Calculated properties

a regular As-As bond with added H and OH near the interface of Al2O3 on As-terminated In0.5Ga0.5As(001) (1.2 Å into the In0.5Ga0.5As from interface 1, the upper As-terminated (001) face of In0.5Ga0.5As against Al2O3) was studied in DFT-r2SCAN (remark: one site in one model; one charge is only metastable; a lower structure may be missing; includes a wider rearrangement of the stack; the same calculation in HSE06 missed its lab check), where its thermodynamic charge transition level ε(0/-1) referenced to the In0.5Ga0.5As valence band maximum equals 1.83 eV and its thermodynamic charge transition level ε(0/-2) referenced to the In0.5Ga0.5As valence band maximum equals 0.99 eV.